Formula  Space group  Case  Method  Remark  Result
bare Cu(100)  -  surface Cu atom (bonded to 8 Cu, and to I of the adsorbate; 0.1 Å above the adsorbate-free surface's top heavy atom; one of 6 alike) beside reacted SiH2I2 (split into SiH2 (on Cu) and 2 × I (on Cu)), coverage 0.99 per nm²  r2SCAN on r2SCAN+rVV10 geometries  other products may be lower  atoms-in-molecules (AIM) charge on Cu in the ground state 0.07 e; final-state partial charge on Cu from Bader analysis, including the charge of the core hole 0.55 e; range of initial-state Cu 2p3/2 core-level shifts among like atoms (max − min) 0.09 eV
Ru2Al3  I4/mmm, #139  vacancy-mediated migration of Cu, on the Al sublattice, in a pair with one Al vacancy  r²SCAN  -  net Bader charge of the Cu atom in the transition state -0.57 e; m_Cu at the TS 0 μB; saddle-point relaxation volume -8.4 Å^3; nearest copper-aluminum distance at the transition state 2.45 Å; nearest copper-ruthenium distance at the transition state 2.56 Å
clean Cu2O(111) surface  -  surface Cu atom (bonded to O, and to O of the adsorbate; 0.6 Å below the adsorbate-free surface's top heavy atom) beside intact adsorbed acetylacetone (enol), coverage 0.81 × 10¹⁴ cm⁻²  r2SCAN on r2SCAN+rVV10 geometries  another termination may be more stable; the surface is metastable, as it has a lower form; includes a rearrangement of the slab  atoms-in-molecules (AIM) charge on Cu in the ground state 0.58 e; final-state partial charge on Cu from Bader analysis, including the charge of the core hole 1.14 e
monoclinic HfO2  -  Si-on-Hf substitution paired with a Cu interstitial, charge +3, atom: Cu with 5 O at 1.82 to 2.35 Å, 1 Si at 2.55 Å and 1 Hf at 2.73 Å, part of the defect  r²SCAN  -  QTAIM atomic charge of Cu in the ground state 1.18 e